An In atom (bonded to 5 O; to 6 O without the defect; 2.66 Å from the defect) at an O vacancy (charge +2; the missing O was bonded to 2 In and 1 Zn; nearest metals Zn at 2.4 Å, Zn at 2.6 Å, In at 2.7 Å, In at 3.0 Å and In at 3.1 Å) in amorphous indium gallium zinc oxide with an atomic ratio of In:Ga:Zn = 2:1:3 was studied in DFT-r2SCAN (remark: not checked against measurements; a learned potential made the glass; without the cell's charged background, about 0.2 eV higher per unit of positive charge; with the core hole its sign may differ), where its initial-state ΔBE(In 1s) vs. the In mean in the defect-free film equals 0.36 eV and its change in the atom's initial-state In 1s binding energy on introducing the defect equals 0.19 eV.

An O atom (bonded to 2 In and 2 Ga; 3.72 Å from the defect) at an O vacancy holding two H (charge +2; as one H on metal and a hydroxyl; the missing O was bonded to 4 In; nearest metals In at 2.1 Å, In at 2.3 Å, In at 2.3 Å, In at 2.6 Å and Ga at 3.5 Å) in amorphous indium gallium zinc oxide with an atomic ratio of In:Ga:Zn = 3:1:2 was studied in DFT-r2SCAN (remark: not checked against measurements; a learned potential made the glass; without the cell's charged background, about 0.2 eV higher per unit of positive charge; with the core hole its sign may differ), where its initial-state ΔBE(O 1s) vs. the O mean in the defect-free film equals 0.64 eV and its change in the atom's initial-state O 1s binding energy on introducing the defect equals 0.15 eV.

a shorted capacitor of polar (Pca21) Hf0.5Zr0.5O2 (001) between Mo(110) electrodes (8 cation planes thick, ordered alloy, bcc Mo strained to fit the film, abrupt single-domain model, polarization counted from cubic fluorite, with 1 O removed for each outermost cation at its top interface, polarized away from the top interface) was studied in LDA on r²SCAN+rVV10 geometries (remark: not checked against measurements), where its internal electric field along the film normal (positive along the polarization) equals 1.7 MV/cm.

A Ga atom (bonded to 5 O; 2.66 Å from the defect) at interstitial H (charge +1; as a hydroxyl; nearest metals Ga at 2.3 Å, Ga at 2.7 Å, In at 2.7 Å, Ga at 2.8 Å and Ga at 2.9 Å) in a-In-Ga-O (cation ratio In:Ga = 1:2) was studied in LAK on r²SCAN geometries (remark: such values missed their lab check; a learned potential made the glass; includes a lasting rearrangement of the glass), where its ⁷¹Ga quadrupolar coupling constant C_Q equals 26.0 MHz.

Within DFT-r2SCAN, a Zn atom (bonded to 5 O; 2.41 Å from the defect) at interstitial H (charge +1; as a hydroxyl; nearest metals Zn at 2.4 Å, Zn at 2.4 Å, Zn at 2.4 Å, Zn at 2.6 Å and In at 2.7 Å) in amorphous In-Ga-Zn oxide (In:Ga:Zn = 1:1:4) (remark: not checked against measurements; a learned potential made the glass; includes a lasting rearrangement of the glass; without the cell's charged background, about 0.2 eV higher per unit of positive charge; with the core hole its sign may differ) is found to have an initial-state ΔBE(Zn 1s) vs. the Zn mean in the defect-free film of 0.02 eV and a change in the atom's initial-state Zn 1s binding energy on introducing the defect of -0.10 eV.

The etch step (*Ge)2(*GeH)Si(OH) + HF(g) + H2O(g) → (*Ge)(*GeH)SiF(OH) + *GeH + H2O(g) (HF breaking the Si-Ge back bond, with H2O as the proton's relay) on Si0.5Ge0.5(100), with OH on each dimer's Si and H on its Ge, on alternate sides of the row (at the Si that starts bonded to O at 1.66, Ge at 2.39, Ge at 2.39 and Ge at 2.46 Å, whose 2.39 Å bond breaks, 1.22 nm² cell) was studied in HSE06-D3(BJ)//r²SCAN+rVV10 with a ωB97M-V cluster correction (remark: not checked against measurements; a better way to the gas may need less; one random arrangement of the alloy), where its desorption energy of the gas-phase product equals 0.56 eV.

the gas-phase protolysis Ni(CH2CHCH2)2 + HI → Ni(CH2CHCH2)I + CH3CHCH2 was studied in CCSD(T)//ωB97X-D3(BJ) (remark: the same calculation in ωB97M-V missed its lab check on transition metals' reaction enthalpies; a large T1 diagnostic), where its Δ<sub>r</sub>H(298 K) equals -44.3 kJ/mol.

Interstitial Mn in MgZn7Se8 (F-43m) (an ordered alloy) was studied in DD-RSH-CAM (remark: a lower state may be missing; this method missed its lab check on levels), where its zero-phonon line for hole capture in charge state +1 equals 2.82 eV, its lattice reorganization energy λ (h⁺ capture, initial q = +1) equals 1.00 eV, its mean phonon energy E<sub>ph</sub> for capture of a hole by the +1 charge state equals 19 meV, its Huang–Rhys factor S (lower bound, hole capture, q = +1) equals 53.0, its classical barrier for nonradiative hole capture in charge state +1 equals 0.83 eV and its E<sub>em</sub> (radiative h⁺ capture, initial charge +1) equals 1.82 eV.

Within DFT-r2SCAN, an In atom (bonded to 5 O; 2.64 Å from the defect) at an O vacancy holding two H (charge 0; as one H on metal and a hydroxyl; the missing O was bonded to 3 In; nearest metals In at 2.0 Å, In at 2.2 Å, In at 2.3 Å, Zn at 3.0 Å and In at 3.2 Å) in a-InGaZnO<sub>4</sub> (remark: not checked against measurements; a learned potential made the glass; includes a lasting rearrangement of the glass; with the core hole its sign may differ) is found to have an initial-state ΔBE(In 1s) vs. the In mean in the defect-free film of 0.12 eV and a change in the atom's initial-state In 1s binding energy on introducing the defect of 0.29 eV.

Within PW6B95-D3(BJ)//ωB97X-D3(BJ), the gas-phase protolysis V(N(CH3)2)4 + CH3OH → V(N(CH3)2)3(CH3O) + HN(CH3)2 (remark: the same calculation in ωB97M-V missed its lab check on activation energies) is found to have an enthalpy of activation at 298 K (doublet pathway, from separated reactants) of 13.6 kJ/mol.

Within DFT-r2SCAN, RuSi (Pm-3m) (in uniaxial strain normal to (111), lateral lattice held) (remark: past the first instability in r2SCAN) is found to have a volumetric strain at a tensile strain of 45% of 45.0 %, a volumetric strain at a tensile strain of 48% of 48.0 %, a volumetric strain at a tensile strain of 51% of 51.0 %, a volumetric strain at a tensile strain of 54% of 54.0 %, a volumetric strain at a tensile strain of 57% of 57.0 % and a volumetric strain at a tensile strain of 60% of 60.0 %.

Within transition-state theory on rev-vdW-DF2//r²SCAN+rVV10, the ligand transfer F* + SiCl4 → Cl* + SiFCl3, which hands Cl to a top Ga atom (originally bonded to 3 N and 3 F) on GaN(0001), with three F for every four top Ga atoms (1.40 nm² cell) (remark: r2SCAN+rVV10 missed its lab check on barriers; a higher saddle may lie on the way; a lower path may exist; other bonds change too; the polar slab has an unscreened field) is found to have a lg(r/s⁻¹) per free surface site at 350 °C, starting from the gas at a pressure of 1 Torr of 4.3, a log10(k/s⁻¹) from the adsorbed state at 150 °C of 10.2, a log10(k/s⁻¹) from the adsorbed state at 250 °C of 10.5 and a log10(k/s⁻¹) from the adsorbed state at 350 °C of 10.7.

Within DFT-r2SCAN, a Ga atom (bonded to 5 O; to 4 O without the defect; 2.31 Å from the defect) at interstitial H (charge +1; as a hydroxyl; nearest metals Ga at 2.3 Å, Ga at 2.6 Å, Ga at 2.7 Å, Ga at 2.7 Å and Ga at 2.9 Å) in a-Ga<sub>2</sub>O<sub>3</sub> (remark: such values missed their lab check; a learned potential made the glass; the sign means little, as η is near 1) is found to have a ⁷¹Ga quadrupolar coupling constant C_Q of 17.1 MHz and a η<sub>Q</sub> of 0.92.

An isolated [111] nanowire with a diameter of 0.61 nm, made of HfN (No. 225) (20 atoms per unit cell, composition Hf<sub>10</sub>N<sub>10</sub>, T = 300 K, transport along the wire axis) was studied in DFT-r2SCAN (remark: not checked against measurements; partly reconstructed from the ideal cut; magnetic here, unlike the bulk, perhaps spuriously; another spin state competes), where its ballistic-limit conductance (chemical potential shift Δμ = -0.2 eV) equals 0.346 G₀, its ballistic-limit conductance (chemical potential shift Δμ = -0.1 eV) equals 0.0608 G₀, its ballistic-limit conductance (chemical potential shift Δμ = +0.1 eV) equals 0.122 G₀ and its ballistic-limit conductance (chemical potential shift Δμ = +0.2 eV) equals 0.828 G₀.

An O atom (bonded to 3 Al at 1.76 to 1.82 Å; 2.6 Å from the defect's centre; 2.9 Å into the amorphous Al2O3 from the interface) at an O vacancy (charge 0; 5.2 Å into the amorphous Al2O3 from the interface) in a stack of amorphous Al2O3 on amorphous SiO2 was studied in PBEsol ΔSCF on HSE06 geometries (remark: atoms' shifts narrowly missed their lab check; one small model of the interface), where its O 1s BE shift (reference: mean peak position inside the amorphous Al<sub>2</sub>O<sub>3</sub>, defect absent) equals 0.59 eV, its O 1s binding energy shift due to initial-state effects, relative to the line averaged over the interior of the amorphous Al<sub>2</sub>O<sub>3</sub> before the defect is introduced equals 0.73 eV and its final-state relaxation component of the oxygen 1s photoemission shift from the average line inside the amorphous Al<sub>2</sub>O<sub>3</sub> before the defect is introduced equals -0.14 eV.

Within optB88-vdW on rev-vdW-DF2 geometries, an ordered monolayer of the phosphonic acid C18H39O3P (R-PO(OH)2 → RPO3H* + ½ H2, R = octadecyl) on bare Ni(111) surface (surface density 3.85 molecules per nm², 1 in each cell) (remark: not checked against measurements; noisy by about 0.05 eV) is found to have a work function of the bare surface of 5.39 eV.

The band of the rock of CH3 bonded to N (mixed with the antisymmetric deformation of CH3 bonded to N; the highest in wavenumber of 3 such; 3 modes per cell) at the reacting site after the step S-H* + Hf(NMe2)4 → S-Hf(NMe2)3* + HNMe2 on Ge(100)-(2×1) with coadsorbed SH and H (one pair per dimer, all SH along one edge of the dimer row) (A<sub>cell</sub> = 1.3 nm²) was studied in r²SCAN+rVV10 (remark: the product may have lower forms), where its intensity-weighted band centre (harmonic) equals 1284 cm^-1.

A free-standing 0.85 nm thick (110) film of OsAl (Pm-3m) (4 atomic layers, 300 K, current along [001]) was studied in RPBE on rescaled r²SCAN geometries (remark: not checked against measurements), where its ballistic conductance per unit width at E − E<sub>F</sub> = -0.2 eV equals 12.1 G₀/nm, its ballistic conductance per unit width at E − E<sub>F</sub> = -0.1 eV equals 11.8 G₀/nm, its ballistic conductance per unit width at E − E<sub>F</sub> = +0.1 eV equals 12.8 G₀/nm and its ballistic conductance per unit width at E − E<sub>F</sub> = +0.2 eV equals 12.4 G₀/nm.

Sb_5 on bare Si(100)-p(2×2) with tilted (buckled) dimers (lowest total energy among the structures sampled, no cluster-surface reaction) was studied in rev-vdW-DF2 (remark: the same calculation in r2SCAN+rVV10 missed its lab check; the intact adatom is only metastable), where its binding energy per atom relative to isolated adatoms (positive = bound) equals 0.45 eV and its E_(N−1) + E<sub>1</sub> − E<sub>N</sub> (adsorbed clusters and isolated adatom) equals -0.13 eV.

An F atom (bonded to C; one of 2 alike) of intact adsorbed CF2 on clean Al(111) surface (areal coverage of 0.91 per square nanometer) was studied in RPBE ΔSCF on r²SCAN+rVV10 geometries (remark: its lab check passed, but had no case like this; at best metastable, as a reacted form is lower), where its F 1s binding energy (referenced to the Fermi level, calibrated to one measured line) equals 685.63 eV.

Within r²SCAN on HSE06 geometries, the complex formed by substitutional Nb on the Hf site and substitutional Ca on the Hf site in baddeleyite-type HfO<sub>2</sub> (charge 0, spin 1/2, about C1 symmetry, nucleus: Hf with 7 O at 2.04 to 2.25 Å, 3.79 Å from the atom with the most spin) (remark: this charge is never the stable one; the isotropic part lacks core polarization) is found to have an isotropic component of the ¹⁷⁷Hf hyperfine tensor of -4.24 MHz and a dipolar ¹⁷⁷Hf hyperfine coupling constant T (A∥ = a<sub>iso</sub> + 2T) of 0.04 MHz.

Within DFT-r2SCAN, an O atom (neighbours Ga at 1.82 Å (which has 4 O), Zn at 1.91 Å (4 O), In at 2.17 Å (5 O); 2.77 Å from the defect) at interstitial H (charge -1; as H on metal; nearest metals In at 1.8 Å, Zn at 1.9 Å, Zn at 2.5 Å, Zn at 3.0 Å and Zn at 3.0 Å) in amorphous indium gallium zinc oxide with an atomic ratio of In:Ga:Zn = 1:3:6 (remark: not checked against measurements; a learned potential made the glass; usually not the lowest form at this charge; without the cell's charged background, about 0.2 eV higher per unit of positive charge; with the core hole its sign may differ) is found to have an initial-state ΔBE(O 1s) vs. the O mean in the defect-free film of -0.43 eV and a change in the atom's initial-state O 1s binding energy on introducing the defect of -0.38 eV.

polar orthorhombic (Pca21) ZrO2 with Ba on 3.12% of the cation sites and Mo on 3.12% of the cation sites (stress-free, one quasi-random Zr30BaMoO64 cell) was studied in r²SCAN+rVV10, where its average low-frequency dielectric constant at constant strain equals 28.5, its ε<sub>11</sub>^S (static, a = long axis) equals 23.4, its ε<sub>22</sub>^S (static) equals 30.7 and its ε<sub>cc</sub>(0) at fixed strain, c being the polar axis equals 31.4.

Within r²SCAN+rVV10, the band of the Si-O stretch of OH bonded to Al and Si (mixed with the Al-O stretch of OH bonded to Al; one mode per cell) at the reacting site after the step Al-O-H* + Hf(NMe2)4 → Al-O-Hf(NMe2)3* + HNMe2 (earlier: AlMe3 monomer binds at O-H and loses Me as CH4, then H2O replaces the grafted group's Me with OH, releasing CH4 (twice)) on α-cristobalite SiO<sub>2</sub>(101) surface with 4.9 single silanol groups per nm² (A<sub>cell</sub> = 1.6 nm²) (remark: such values missed their lab check in r2SCAN+rVV10; the product may have lower forms; less sure, as it couples to atoms that were held) is found to have a vibrational frequency in the harmonic approximation of 819 cm^-1 and a harmonic frequency ω of the deuterated analog (D for H) of 803 cm^-1.

Within optB88-vdW//rev-vdW-DF2, the conversion of adsorbed AlH₃F and adsorbed RuF₄ into adsorbed RuHF₄ and adsorbed AlH₂F on Al/Ru-terminated RuAl(110) (remark: this method puts whole depositions too far uphill) is found to have a ΔE of reaction with adsorbates at infinite separation of 0.02 eV.

single-layer ZrS<sub>2</sub> stacked on polar single-layer Al<sub>2</sub>Se<sub>3</sub> with the α-In<sub>2</sub>Se<sub>3</sub> structure ((1×1)/(1×1) cell, lattice mismatch taken up by the polar layer, its dipole and fourfold-coordinated side facing ZrS<sub>2</sub>) was studied in rev-vdW-DF2 with spin-orbit coupling (remark: not checked against measurements; rough, as the gap is nearly or fully closed), where its valence band offset (VBO) of ZrS<sub>2</sub> measured upward from the polar layer's valence band edge equals -1.174 eV, its ZrS<sub>2</sub> VBM vs. vacuum below the polar layer equals -7.422 eV, its conduction band edge difference (ZrS<sub>2</sub> minus polar layer) equals -1.559 eV and its energy of the ZrS<sub>2</sub> conduction band bottom minus the vacuum energy under the polar layer equals -6.366 eV.

The complex formed by substitutional Mg on the Al site and substitutional Ca on the Al site in sapphire (Al<sub>2</sub>O<sub>3</sub>) (charge -1, spin 1/2, about C1 symmetry, nucleus: O with 2 Al at 1.85 to 1.92 Å, 1 Mg at 1.99 Å and 1 Ca at 2.12 Å, with the most spin) was studied in r²SCAN on HSE06 geometries (remark: in a test radical the isotropic part was over 25% off the all-electron value), where its ¹⁷O isotropic hyperfine coupling constant equals -89.8 MHz and its anisotropic ¹⁷O hyperfine coupling constant b (A∥ = a + 2b) equals -77.2 MHz.

the reaction MoCp2Cl2* → MoCp2Cl* + Cl* on Mo(110) precovered with 11.4 Si per nm² (lateral cell area: 1.75 nm²) was studied in rev-vdW-DF2, where its Mo–Cl distance in the transition state, breaking bond equals 3.17 Å, its rigid-slab imaginary frequency at the first-order saddle point, given as a positive number equals 46 cm^-1, its net Bader charge of the adsorbate at the transition state equals -0.29 e and its E<sub>ZPE</sub>(TS) − E<sub>ZPE</sub>(IS) equals -0.03 eV.

Substitutional Rh on the Si site in 4H-SiC (No. 186) (4H polytype, charge -2, spin 3/2, on the hexagonal site of Si, about C3v symmetry, nucleus: C with 3 Si at 1.82 Å and 1 Rh at 2.07 Å, 2.07 Å from the atom with the most spin, mean of 3 alike) was studied in PBEsol on HSE06 geometries, where its isotropic ¹³C hyperfine coupling constant equals 2.24 MHz, its dipolar ¹³C hyperfine coupling constant T (A∥ = a<sub>iso</sub> + 2T) equals 4.39 MHz and its net spin within the atom's Voronoi cell equals 0.201 electrons.

Within HISS, the Ge3≡Ge• center with its central Ge replaced by P near the interface between GeO<sub>2</sub> and Ge(001) (z = 1.4 Å into Ge, with z = 0 at interface 2) (remark: one site in one model; not checked against measurements) is found to have a passivation reaction energy (negative if exothermic) exchanging atoms with black P and Ge (Fermi level at mid-gap of Ge) of -0.43 eV.

Within r²SCAN+rVV10, H-covered Ir(111) at a coverage of 11.8 H atoms/nm², starting from the clean surface (A = 0.76 nm² per surface cell) (remark: from a provisional projection) is found to have a mean ICOHP for H-Ir pairs where the added H binds to 1 Ir of -3.77 eV and a ⟨ICOBI⟩(H–Ir), added H, CN_Ir = 1 of 0.63.

Within ωB97M-V/SMD//B3LYP-D4, the aqueous cleavage of the Si-O bond of Si(OH)3-OSi(CH3)3 (a cluster model of a silylated oxide or low-k film) by HF (3 further explicit waters, etchant at 1 mol/L, associative path) (remark: this method missed its lab check) is found to have a relative electronic energy of the product complex (separated reactants set to zero) of -49.7 kJ/mol.